DFT results

[r²SCAN on HSE06 geometries] gallium nitride, F–vacancy complex (F_{i}–Va_{Ga}), charge -1, spin 1/2, about C1 symmetry, nucleus: Ga with 4 N at 1.92 to 1.96 Å, 1.92 Å from the atom with the most spin: ⁶⁹Ga quadrupolar coupling constant CQ = 11.7 MHz, integrated spin magnetization in the atom's Voronoi volume = -0.007 electrons